Computed values

Compound, Case, Functional, Remark, Log10 of the uptake rate on bare Si over that on HfO2 (400 °C)
clean Si(100)-p(2×2) with buckled dimers vs. amorphous HfO₂ with 6.7 OH/nm², "initial uptake of Si2H6 with no inhibitor, precursor supplied at 10 Pa", transition-state theory on r2SCAN+rVV10 (no better than guessing on published processes), "this method missed its lab check on sticking probabilities; first steps on ideal surfaces, not a film's selectivity; one patch of a glass that a learned potential made; this approach missed its lab check on selectivity", 4.6